First-principles data

Within r²SCAN, Pd at the Σ5 (210)[001] symmetric tilt grain boundary in fcc Rh (most stable site, one solute atom per 0.81 nm²) is found to have a nearest Rh neighbor distance of the Pd solute of 2.79 Å, a Bader partial charge of the Pd impurity atom of -0.10 e and a Voronoi cell volume of the Pd solute of 16.5 Å^3.